DFT results

With PET-OMAD-S (machine-learned potential), we obtain for BaAu2Si (space group P63/mmc) an elastic constant C44 of 17.30 GPa, a Poisson's ratio (Hill average) of 0.329, a longitudinal speed of sound in a polycrystal of 3.052 km/s, a transverse speed of sound in a polycrystal of 1.540 km/s and an elastic Debye temperature of 177.9 K. With PET-OMat-S (machine-learned potential), we obtain for MgRuGa (space group Cmcm) a lowest optical phonon at the zone centre (negative if imaginary) of 73.44 cm⁻¹. With PBEsol, we obtain for CdSn₄Se₅ (space group I4/m) (+1.5% biaxial strain in the (001) plane) an energy relative to the unstrained cell of 4.686 meV/atom and a mean in-plane stress, positive in tension of 2.036 GPa. Calculations on Nb₂Ni₃Si₄ (space group P3̄m1) with MACE-MPA-0 (machine-learned potential) yield a bulk modulus of 169 GPa. Calculations on As₂O₂Te (space group I4/mmm) with r2SCAN yield a density of states within about 0.2 eV of the Fermi level of 0.133 states/eV per atom. Calculations on Rb₂NaTa₃Se₉ (space group P3̄m1) with vdW-DF-C09 yield a density of states within about 0.4 eV of the Fermi level of 0.391 states/eV per atom. With PET-OMat-S (machine-learned potential), we obtain for Mg₂TaPt₄Si₃ (space group P4̄m2) a bulk modulus of 145 GPa. Calculations on Ti3IrPd2Ge2Si (space group Amm2) with r2SCAN yield a formation energy of -0.80 eV/atom. With r2SCAN, we obtain for Fe₆Pt₅Ni (space group Immm) (+2% biaxial strain in the (100) plane, other dimensions held) a density of states within about 0.4 eV of the Fermi level of 0.648 states/eV per atom, a spin polarisation near the Fermi level of -56.46 %, a largest spin moment on one atom of 3.299 μB, an energy relative to the unstrained cell of 14.63 meV/atom and a mean in-plane stress, positive in tension of 8.266 GPa. Calculations on Cd₆S₂Se₃Te (space group Pm) (+0.8% uniaxial strain along [001]) with HSE06@PBE yield a computed band gap of 1.05 eV. Calculations on Pt4Ag3Sn (space group I4/mmm) (-1.2% biaxial strain in the (110) plane) with r2SCAN yield a reflectance at 589 nm of 57.93 %, a refractive index at 589 nm of 2.500, an extinction coefficient at 589 nm of 3.394, a refractive index at 193 nm of 1.521 and an extinction coefficient at 193 nm of 1.661. Calculations on Zr₅Ru₄In (space group P4/mmm) with PET-OMat-S (machine-learned potential) yield a volume of 18.5 Å³/atom.